We ran optB88-vdW on the hafnium rhodium copper silicide HfRh4Cu2Si (space group P4/mmm, no. 123) and found that its V/N is 14.0 Å^3/atom. When the cadmium tin zinc oxide CdSn3Zn2O6 (space group Cmm2, no. 35) is calculated with r2SCAN+rVV10 (remark: doubtful: two programs disagree under rev-vdW-DF2), the c is 4.493 Å. When the iron sulfide Fe2S3 (space group P21/m, no. 11) is calculated with PBEsol, the volumetric mass density is 5.136 g/cm³, the average nearest-neighbor distance is 2.196 Å, the cell length a is 5.596 Å, the lattice constant b is 3.283 Å, the c is 7.413 Å and the cell angle beta (conventional cell) is 99.24 deg. In experiments on Fe2S3 (phase not stated), the density is 4.3 g/cm³ (given as specific gravity). We ran r2SCAN+D3(BJ) on VTeS (space group P2/m, no. 10) (NSP calculation) and found that its N(E) within ~0.4 eV of EF is 0.625 states/eV per atom and its energy difference E − EFM (reference initialized as FM) is 112.2 meV per V atom. When Mg2PdAl (space group P4/mmm) is calculated with WC, the N(E) within ~0.2 eV of EF is 0.348 states/eV per atom and the average vF is 9.094 10⁵ m/s. When the Pt-Ni-Cu-Co compound PtNi2CuCo4 (space group P4mm, no. 99) is calculated with r2SCAN, the volumetric mass density is 10.95 g/cm³, the average nearest-neighbor distance is 2.504 Å, the cell length a is 2.529 Å, the c is 14.50 Å and the mean first-shell distance ⟨R⟩ for the Co site is 2.665 Å. When CuAlTe2 (space group I-42d) (-1.5% uniaxial strain along [001]) is calculated with HSE06, the cell length a is 6.106 Å, the c is 11.83 Å, the volumetric mass density is 5.208 g/cm³, the average nearest-neighbor distance is 2.610 Å, the shortest Cu–X distance (X in the first shell) is 2.604 Å and the distance from Cu to its farthest first-shell neighbor is 2.604 Å. In the lab, unstrained CuAlTe2 (chalcopyrite, I-42d) shows a = 5.96 Å (300 K) and a density of 5.5 g/cm³. We ran r2SCAN+D3(BJ) on VPtSe3Te (space group Cm) and found that its ΔEf is -0.56 eV/atom. When Ti2Si5C7 (space group R3m) (-2.25% biaxial strain in the (0001) plane) is calculated with GW (G0W0@PBE), the computed lowest direct bandgap is 1.811 eV. We ran r2SCAN on the manganese cobalt aluminum germanide Mn2Co4AlGe (space group R-3m, no. 166) and found that its N(E) within ~0.2 eV of EF is 0.416 states/eV per atom, its spin polarization around the Fermi energy is 62.34 %, its Voigt–Reuss–Hill shear modulus is 115.6 GPa, its polycrystalline Young's modulus (Hill) is 291.7 GPa, its single-crystal elastic constant C11 is 386.6 GPa and its single-crystal elastic constant C12 is 127.1 GPa. When MgHg2Zn3Te6 (space group P3m1) (-1.2% biaxial strain in the (10-10) plane) is calculated with HSE06, the V/N is 31.4 Å^3/atom. When the zirconium manganese germanide ZrMnGe (space group P-62m, no. 189) is calculated with PBEsol, the V/N is 16.0 Å^3/atom.